Crystal  Case  Method  Remark  Surface reaction barrier from the adsorbed reactant, E_act [eV]  Transition-state energy relative to the separated reactants [eV]  ΔE‡_rev (adsorbed products) [eV]  Energetic span δE, max(Ej − Ei) with state j after state i, desorption included [eV]
α-cristobalite SiO2(101) with 4.9 single silanols per nm²  reaction O-Mn(C5H5)* + H2O + H2O → O-Mn(OH)* + CpH + H2O (co-reactant's ligand exchange; following O-H* + MnCp2 → O-Mn(C5H5)* + CpH; the grafted Mn is bonded to one O and one OH of the surface), 1.63 nm² cell  r2SCAN+rVV10  this method missed its lab check on barriers; a higher saddle may lie on the way; a second program differs on some of this step's energies; the reference surface isn't in its lowest form; the reference surface relaxed to a lower form  1.28  -0.50  0.59  1.92